First-principles data

hexagonal GaN, In–H defect pair (In<sub>Ga</sub>–H<sub>i</sub>), charge state -1, Cs symmetry by RPBE at r2SCAN's lattice → average distance between the defect H and its 2 neighbouring Ga atoms in a supercell of 72 lattice sites sampled at a single k-point 1.854 Å